At the scalar-relativistic CCSD(T) level, a two-atom system of uncharged Xe and Re in free space (lowest-lying state found, unrestricted orbitals) (remark: unlike r2SCAN's) shows a number of excess majority-spin electrons at a distance of 1.2 Å of 1 and a number of excess majority-spin electrons at a distance of 1.4 Å of 1.
According to scalar-relativistic CCSD(T), an isolated neutral Rb–Rb atom pair (lowest-lying state found, unrestricted orbitals) (remark: unlike r2SCAN's) has a number of excess majority-spin electrons at a distance of 0.3 Å of 0.00, a number of excess majority-spin electrons at a distance of 1 Å of 0.00, a number of excess majority-spin electrons at a distance of 1.2 Å of 2 and a number of excess majority-spin electrons at a distance of 1.3 Å of 0.00.